formula; space group; system; theory; remark; result
CaMgRh2Ge2; C2/m; -; PBEsol; -; density of states within about 0.4 eV of the Fermi energy 0.467 states/eV per atom
Nb5Au; P-1; -; r2SCAN; -; "density of states within about 0.4 eV of the Fermi energy 0.882 states/eV per atom; Voigt–Reuss–Hill shear modulus 50.70 GPa; VRH Young's modulus 139.3 GPa; ν (Hill average) 0.374; longitudinal sound velocity vl (polycrystalline) 4.967 km/s; transverse elastic wave velocity in the polycrystal 2.228 km/s"
HfNbNiGe2; C2/m; Pt substituting for Ni, 1 in 6; PBEsol; -; density of states within about 0.4 eV of the Fermi energy 0.496 states/eV per atom
MgSc4RuGa2; R-3m; neutral antisite Ga on the Ru sublattice, periodic cell with 32 atoms; HSE06; -; density of states within about 0.4 eV of the Fermi energy 0.316 states/eV per atom
Nb14VSn; P4/mmm; -; HISS; -; density of states within about 0.4 eV of the Fermi energy 0.866 states/eV per atom
Mn4Pd5Ag; P4/mmm; -; HSE03; not the ground state; "density of states within about 0.4 eV of the Fermi energy 0.297 states/eV per atom; spin polarization P close to the Fermi level -20.69 %; maximum atom-resolved spin moment 4.465 μ_B"
BaAu4Bi; F-43m; Pt-on-Au substitution, substituted fraction x = 1/16; r2SCAN+SOC; -; density of states within about 0.4 eV of the Fermi energy 0.353 states/eV per atom
Ta3Sn; Pm-3n; Bi-on-Sn substitution, doped with 12.5% bismuth; r2SCAN+SOC; -; density of states within about 0.4 eV of the Fermi energy 0.906 states/eV per atom
LaHfP2; R-3m; neutral antisite Hf on the La sublattice, periodic cell with 28 atoms; PBEsol; -; density of states within about 0.4 eV of the Fermi energy 0.376 states/eV per atom
infinite-layer CaCuO2; -; Mg-on-Cu substitution, doped with 25% magnesium; PBEsol; -; density of states within about 0.4 eV of the Fermi energy 0.149 states/eV per atom
CoNi7; Fm-3m; Pd-on-Ni substitution (next to 12 Ni), substituted fraction x = 1/28; OFR2; -; "density of states within about 0.4 eV of the Fermi energy 1.291 states/eV per atom; spin polarization P close to the Fermi level -71.99 %; net μ_spin per cell 25.12 μ_B; maximum atom-resolved spin moment 1.779 μ_B"
TiPd2; I4/mmm; Au substituting for Ti, 20% Au; TPSS; -; density of states within about 0.4 eV of the Fermi energy 0.636 states/eV per atom
Sc2NiAg; P4/mmm; neutral antisite Ag on the Sc sublattice, periodic cell with 32 atoms; r2SCAN+rVV10; -; density of states within about 0.4 eV of the Fermi energy 0.670 states/eV per atom
Sn3Si5CGe7; Cm; neutral Si vacancy (site 3 of 5), 48-atom cell; rSCAN; -; density of states within about 0.4 eV of the Fermi energy 0.156 states/eV per atom
ordered Ba0.75Sr0.25Mg2; P3m1; -; MS-B86bl; -; density of states within about 0.4 eV of the Fermi energy 0.778 states/eV per atom
Ba3TaSn2O9; P4/mmm; N substituting for O (site 4 of 4), 1 in 18; HSE06; -; density of states within about 0.4 eV of the Fermi energy 0.039 states/eV per atom